At the PBEsol level, Fe substituting for Ga in hexagonal YGaO3 [P63cm] (1 in 6) shows a theoretical largest energy gap near the Fermi level of 1.235 eV and a theoretical HOMO-LUMO energy gap ΔEHL of 0.762 eV.
At the PBEsol level, a (10-10)-oriented surface of NiAgCu4 [P-3m1] (d_slab = 9.0 Å) shows a γ_surf of 1.6 J m⁻².
According to PBEsol, ScZnIn2 [Cmcm] has a ΔEf of -0.3 eV atom⁻¹.
According to r2SCAN+rVV10+SOC, the (110) surface of W2IrPt [P4/mmm] (7.7 Å film) has a D(E) averaged from about 0.2 eV below to about 0.2 eV above EF of 0.651 states/eV per atom.
At the HSE06 level, a (100)-oriented surface of NiHfAs2 [P4/nmm] (d_slab = 7.6 Å) shows an electron work function of 4.7 eV.
According to r²SCAN, Ti2TaSi6 [C222] has a mean atomic volume of 14 A^3/atom.
At the LDA level, Sb_Te (site 3 of 4) in Cd3SeTe2 [Cm] (site fraction 1/12) (remark: doubtful: it includes the strain energy of another functional's geometry) shows a ΔE_sub of 1.5 eV.
According to HISS, neutral P_i in Sr4PtPd5P6 [Immm] (32-atom host supercell) has a D(E) averaged from about 0.4 eV below to about 0.4 eV above EF of 0.195 states/eV per atom.
According to r²SCAN, Zn substituting for Pd in Ti6PdAu [Pm-3] (1 in 4) has a D(E) averaged from about 0.4 eV below to about 0.4 eV above EF of 1.097 states/eV per atom.
According to optB86b-vdW, a sheet of GeP [R-3m] (1 layer) has a conduction band minimum below the vacuum level of 4.6 eV.
At the PBEsol level, α-molybdenum diboride [P6/mmm] shows a D(E) averaged from about 0.4 eV below to about 0.4 eV above EF of 0.482 states/eV per atom.
At the r²SCAN level, Ca substituting for La (17-fold site) in La3Ru2Zn9 [C2/m] (1 in 6) shows a lattice constant a of 13.12 Å, a length of lattice vector b of 9.652 Å, a lattice constant c of 4.391 Å, an average of the 17 shortest interatomic distances from the doping site of 3.250 Å and a change in average atomic volume of -0.561 %.